crystal	case	theory	remark	log₁₀ of the net reaction rate per surface site (s⁻¹) at 150 °C, side reactions ignored	log₁₀ of the net reaction rate per surface site (s⁻¹) at 250 °C, side reactions ignored	log₁₀ of the net reaction rate per surface site (s⁻¹) at 350 °C, side reactions ignored
amorphous HfO2 with 6.7 OH per nm²	reaction [C4H9S]* + Hf(OtBu)4 → OtBu* + [C4H9S]Hf(OtBu)3 (Hf(OtBu)4 = tetrakis(tert-butoxo)hafnium) at a full inhibitor layer of butanethiol (bound by BuSH + OH* → C4H9S* + H2O; 3.3 per nm²), less one molecule per cell,, 1.19 nm² cell, gas at 10 Pa	transition-state theory on HSE06-D3(BJ)//r2SCAN+rVV10	not checked against measurements; crowded by its periodic images; in the adsorbed product the ligand only bridges to the surface; no saddle was found; one patch of a glass that a learned potential made; the products lie above the transition state; with estimated vibrations	-14.8	-11.7	-9.5